Formula, Symmetry, Method, Elastic stiffness C44 [GPa], Elastic stiffness C55 [GPa], Elastic stiffness C66 [GPa]
InSn₄Te₅, #71, r2SCAN+rVV10, 11.8, 52.4, 13.9